{"compound": "MoCoGa", "space_group": "F-43m", "system": "V substituting for Mo, 1 in 8", "method": "r²SCAN", "remark": "doubtful", "substitution energy E_sub [eV]": -0.19}
{"compound": "ordered NaLuSe0.25S1.75", "space_group": "R3m", "method": "r²SCAN", "ΔE_f [eV atom⁻¹]": -2.09}
{"compound": "Ba3Lu2O6", "space_group": "I4/mmm", "system": "(101) surface, 12.6 Å film", "method": "GGA-PBEsol", "surface formation energy [J/m^2]": 0.69}
{"compound": "ZrTiSi", "space_group": "P4/nmm", "method": "PBEsol+DMFT", "largest local d moment surviving at long times in the paramagnet [Bohr magnetons]": 0.294, "largest instantaneous d-shell magnetic moment [Bohr magnetons]": 1.654, "quasiparticle mass enhancement factor m*/m_b": 1.232}
{"compound": "Fe3Si4", "space_group": "C2/m", "method": "SevenNet-l3i5 (machine-learned potential)", "G_H [GPa]": 59.91, "Hill-averaged Young's modulus [GPa]": 159.9, "isotropic Poisson ratio (VRH)": 0.334, "polycrystalline longitudinal sound velocity [km/s]": 6.731, "shear sound speed (polycrystalline) [km/s]": 3.358, "elastic Debye temperature θ_D [K]": 483.4}
{"compound": "Ba2Pt4Ga3Sb", "space_group": "C222", "system": "substitutional lanthanum impurity at the barium site (LaBa), site fraction 1/6", "method": "GGA-PBEsol", "density of electronic states g(E) within roughly 0.4 eV on either side of the Fermi level [states/eV per atom]": 0.423}
{"compound": "hexagonal Ni3Sn", "system": "substitutional lithium impurity at the nickel site (LiNi), site fraction 1/18", "method": "LDA", "density of electronic states g(E) within roughly 0.4 eV on either side of the Fermi level [states/eV per atom]": 0.748}
{"compound": "ZrPdHg2", "space_group": "P4/mmm", "method": "LDA", "remark": "doubtful: the cell and its end members may not have kept one structure", "ΔE_mix vs. P4/mmm ZrHg and P4/mmm PdHg [meV/atom]": 71.97}
{"compound": "TiS2", "space_group": "I41/amd", "system": "substitutional selenium impurity at the sulfur site (SeS), site fraction 1/32", "method": "r²SCAN", "remark": "doubtful: the cells may differ in a second way, such as a distortion that only some of them made, so their differences needn't come from the stated change", "computed occupied-unoccupied gap [eV]": 0.122}
{"compound": "Ga3Al2N2Sb3(010) slab", "space_group": "Cm", "system": "film thickness 7.7 Å", "method": "r²SCAN", "average nearest-neighbor distance ⟨d_NN⟩ [Å]": 2.186, "slab thickness between the outermost nuclei [Å]": 7.262, "shortest interatomic distance d_min [Å]": 1.835}
{"compound": "Sc4RhPdGa2", "space_group": "R-3m", "system": "neutral Ga-on-Sc antisite (next to 4 Ga, 1 Pd and 3 Rh), 32-atom cell", "method": "r²SCAN", "average outward displacement of the defect's nearest neighbors [Å]": -0.008, "maximum atomic displacement in the host lattice [Å]": 0.339}
{"compound": "hcp Y", "system": "substitutional tantalum dopant (TaY), site fraction 1/36", "method": "r²SCAN", "substitution energy E_sub [eV]": 1.65}
{"compound": "Zr2Ir2FeCo", "space_group": "C2/m", "method": "GGA-PBEsol", "density of electronic states g(E) within roughly 0.4 eV on either side of the Fermi level [states/eV per atom]": 1.048, "spin polarisation in the vicinity of the Fermi level [%]": -7.92, "maximum site-projected spin moment [Bohr magnetons]": 1.912, "ΔE_mix vs. Imma ZrIrCo and Imma ZrIrFe [meV/atom]": -4.139}
{"compound": "Sc4SnBiN2", "space_group": "P-6m2", "system": "neutral Sc-on-Bi antisite, 32-atom cell, from the pure elements", "method": "GGA-PBEsol", "E_f [eV]": 0.93}
{"compound": "CoAl3(11-20) slab", "space_group": "P-3m1", "system": "film thickness 8.4 Å", "method": "r²SCAN", "work function [eV]": 4.06}
{"compound": "VCo5(100) slab", "space_group": "Cmmm", "system": "film thickness 8.7 Å", "method": "vdW-DF-cx", "remark": "doubtful", "work function [eV]": 4.49}